Simulation summary

With DFT-PBEsol, we obtain for In2Ga4P5As (space group No. 8) (-1.2% uniaxial strain along [100]) a theoretical band gap of 0.60 eV.